{"formula": "the reaction MoO2Br2* → MoO2Br* + Br* on Mo(110) precovered with 5.3 Br per nm²", "case": "1.12 nm² cell", "xc": "rev-vdW-DF2", "remark": "this method missed its lab check on clean surfaces' barriers; the barrier may be too high, as the path starts above the reactants' lowest state; the layer rearranges into a higher form than its reference, and a lower one may exist", "transition-state level on the energy profile, with the gas-phase reactant as zero [eV]": -3.12, "E_TS(covered) − E_TS(clean), both relative to the gas phase [eV]": 2.06}
{"formula": "reaction Ru(EtCp)(dmpd)* → Ru(dmpd)* + (EtCp)* on Ru(0001) precovered with 0.6 dmpd per nm²", "case": "1.59 nm² cell, dmpd: 2,4-dimethylpentadienyl", "xc": "r2SCAN+rVV10//rev-vdW-DF2", "remark": "the same calculation in rev-vdW-DF2 missed its lab check on clean surfaces' barriers; any barrier to entering the layer is left out; DFT didn't follow the whole path; the saddle is mainly another motion than the bond's breaking", "transition-state level on the energy profile, with the gas-phase reactant as zero [eV]": -0.30}